Calculations on elpasolite Cs₂NaCeF₆ with HSE06 yield a theoretical energy gap of 4.27 eV.
Calculations on CsCaCl₃ (P6₃/mmc, #194) with DD-RSH-CAM with spin-orbit coupling yield a theoretical energy gap of 8.92 eV.
Calculations on Na2Sn(OH)6 (R-3) with r2SCAN+rVV10 yield an E_exf of 30.5 meV/Å^2, an ionisation energy of a free-standing layer of 6.28 eV, a net sheet magnetisation of a free-standing layer of 0 μB per nm², a theoretical difference between the minimum direct gap and the fundamental band gap of the freestanding monolayer of 0.03 eV and a theoretical bulk-to-monolayer band-gap widening of 0.54 eV.
With r2SCAN+U, we obtain for AgMnF₃ (C2/m, #12) a ΔE_f of -2.19 eV/atom.
Calculations on CdNiFe4O8 (R3m) with r2SCAN+U yield a ΔE_f of -1.55 eV/atom.
Calculations on Rb3PdH3 (P4/mmm) with PBE yield a density of 3.34 g cm⁻³, an E_hull (compound itself excluded from the hull) of 48 meV atom⁻¹ and an E_coh per atom of 2.01 eV/atom.
Calculations on CsPb (C2/c, #15) with HSE06 yield a theoretical direct gap E_g^dir of 1.16 eV.
With r²SCAN, we obtain for Mg₅Ir₂Pt (P4/mmm, #123) a ΔE_f of -0.45 eV/atom.
Calculations on K₅NaP₂ (P-6m2, #187) with r2SCAN+rVV10 yield an E_hull (compound itself excluded from the hull) of 16 meV atom⁻¹.
With r²SCAN, we obtain for GdZnGe (P63/mmc) a max. atomic moment of 7.12 μ_B, a magnetization of 0.00 T, a magnitude of the spin polarisation P at the Fermi energy of 0.0 % and a ferromagnetic stabilization energy relative to the lowest competing magnetic order of -8 meV per magnetic atom.
Calculations on LiTaCo2H6 (P4/mmm) with r²SCAN yield a density of 7.82 g cm⁻³, an E_coh per atom of 3.37 eV/atom and a D(E_F) of 0.30 per eV per atom.
With PBE, we obtain for CdAlIrS₄ (Imma, #74) an average volume per atom of 19.6 Å³ per atom.
Calculations on AgCu₂NiS₄ (I-42m, #121) with r²SCAN yield a density of 4.82 g cm⁻³, an E_hull (compound itself excluded from the hull) of 81 meV atom⁻¹, an E_coh per atom of 3.63 eV/atom and a D(E_F) of 0.56 per eV per atom.
Calculations on Ca3GaP3 (Pnma) with HSE06 yield a theoretical energy gap of 1.27 eV.
With HSEsol, we obtain for Li₃CdGaS₄ (I-4, #82) a theoretical energy gap of 3.27 eV.
Calculations on BaNi2Ge (Pmmn) (double counting: fixed, kelvin: 600) with PBEsol+DMFT at 600 K with a fixed double counting, paramagnetic yield a DMFT gap in the paramagnetic phase of 0.0 eV, a DMFT quasiparticle mass enhancement m*/m_b of 1.2, a DMFT electronic specific heat coefficient per formula unit of 6.2 mJ/(mol K²), a DMFT long-time local moment along one axis in the paramagnetic state, maximum over sites of 0.1 μ_B and a maximum DMFT instantaneous local moment √⟨m_z²⟩ of 0.95 μ_B.
With r2SCAN+rVV10, we obtain for Cs₂Ag₃InTe₄ (P4₂/mcm, #132) a ΔE_f of -0.65 eV/atom.
With PBEsol, we obtain for CuAu(CN)₂ (P6/mmm, #191) a magnetic moment per atom of 0.00 μB/atom.
Calculations on RaCd₂As₂ (I4/mmm, #139) with r2SCAN+rVV10 yield a theoretical energy gap of 0.43 eV.
With r2SCAN+U, we obtain for Li₄Ti₃O₇ (P1, #1) a magnetic moment per atom of 0.00 μB/atom.
Calculations on rock-salt LaN (Fm-3m) with PBE yield a magnetic moment per atom of 0.00 μB/atom.
With r2SCAN+rVV10, we obtain for NaSn₂As₂ (R-3m, #166) a density of 5.35 g cm⁻³, an E_hull (compound itself excluded from the hull) of -24 meV atom⁻¹, an E_coh per atom of 3.16 eV/atom and a D(E_F) of 0.30 per eV per atom.
Calculations on Pb₃AlF₉·H₂O (P-1, #2) with r2SCAN+rVV10 yield a theoretical energy gap of 5.33 eV.
Calculations on AgPbSeF (Cmme, #67) with r2SCAN+rVV10 yield a magnetic moment per atom of 0.00 μB/atom.